Simulation summary

At the PBEsol level, Ag3Zn in Pm-3m shows a V/N of 16.0 Å³/atom.